Simulation summary

PBEsol gives La2FeHgO6 in R-3 (remark: doubtful) an E_form of -2.20 eV atom⁻¹.